## Ta-Ni-Al compound TaNi<sub>5</sub>Al<sub>4</sub> (P4/mmm)
HSE06 results
volume: 12.2 Å³/atom

## Sn4SeS5 (Pm)
rVV10 results
volume: 24.6 Å³/atom

## RbCdYBr5Cl (P1), -1% uniaxial strain along [001]
PBEsol results
volume: 35.9 Å³/atom

## Sc4Sb3S (Cmmm)
PBEsol results
volume: 22.6 Å³/atom